Calculated properties

compound  case  functional  remark  segregation energy from the ninth atomic layer to the fourth atomic layer (under a dimer row) (negative if favourable) [eV]  segregation energy from the ninth atomic layer to the sixth atomic layer (negative if favourable) [eV]
clean Si(001)-(2×1) capped with a single atomic layer of Sb  neutral S atom on Si's site, 2.36 nm² surface cell  rev-vdW-DF2//r2SCAN+rVV10  r2SCAN+rVV10 missed its lab check; may include the trapping of the dopant's carrier  0.08  -0.02